formula	symmetry	system	theory	remark	result
In3Sb2(10-10) surface	P-3m1, no. 164	film thickness 17.0 Å	vdW-DF-cx	-	work function 4.22 eV
Cr5MnRh6	Cmmm	Cu substituting for Cr (site 3 of 3), 1 in 15	r2SCAN meta-GGA	not the ground state	N(E) within ~0.4 eV of EF 1.041 states/eV per atom; electron spin polarization in an energy window around EF 26.25 %; total magnetization of the cell 42.43 Bohr magnetons; largest atomic spin magnetic moment 3.584 Bohr magnetons
TaSi2C3(110) surface	Cmc21, no. 36	film thickness 14.7 Å	SevenNet-l3i5 (machine-learned potential)	-	surface energy per unit area 2.14 J/m^2
Sr4Ni4Sn2Si5Ge	Cm	-	DFT (PBEsol)	-	N(E) within ~0.4 eV of EF 0.455 states/eV per atom; energy of mixing ΔE_mix (reference states: Sr2Ni2SnSi3 and Sr2Ni2SnGe3, both in space group Cm) -4.085 meV atom⁻¹
AlGa4N3As2	P1, no. 1	-	PET-OMat-S+D3(BJ) (machine-learned potential)	-	mean atomic volume 15.0 Å^3/atom
NbNi2(110) surface	Cmcm, no. 63	film thickness 7.7 Å	WC	-	N(E) within ~0.2 eV of EF 0.663 states/eV per atom
Hg4N2ICl	P63/mmc, no. 194	-	DFT (PBEsol)	-	electron effective mass 0.27 m_e
Hg2SiTe4	I-4	Al substituting for Si, 1 in 5	DFT (PBEsol)	-	substitutional energy -0.40 eV
HfZrTiTe6	P3m1, no. 156	neutral zirconium interstitial (Zr_{i}), 36-atom supercell	rVV10	-	N(E) within ~0.4 eV of EF 0.515 states/eV per atom
Be3CdZn3S7	R3m, no. 160	neutral zinc vacancy defect (Vac_{Zn}) (site 2 of 3), supercell size: 42 atoms, reference: pure elements	BEEF-vdW	doubtful: it includes the strain energy of another functional's geometry	defect formation enthalpy ΔHf 3.64 eV
Ti4CuGaN2	P-6m2, no. 187	-	DFT (PBEsol)	-	E_form -1.17 eV/atom
HgAlSCl	P3m1	-	DFT-LDA	-	calculated maximum gap around the Fermi energy 1.351 eV; calculated occupied-unoccupied gap 1.351 eV
ordered Ba0.25Sr0.75O	Pm-3m, no. 221	-	PBE0	-	calculated maximum gap around the Fermi energy 4.665 eV; calculated occupied-unoccupied gap 4.665 eV
Sr6Hf6HO17	I422, no. 97	-	r2SCAN meta-GGA	doubtful: the moment doesn't fit the electron count, so bands are partly filled on this k-mesh	calculated maximum gap around the Fermi energy 4.459 eV; calculated occupied-unoccupied gap 0.000 eV
Mg25Mn2Se27	Imm2, no. 44	small pair separation	DFT (PBEsol)	-	total magnetization of the cell 10 Bohr magnetons; largest atomic spin magnetic moment 4.271 Bohr magnetons; pair binding energy (negative = bound) 0.028 eV
MgS2(001) surface	Pa-3, no. 205	film thickness 9.1 Å	LAK	-	calculated energy gap 3.08 eV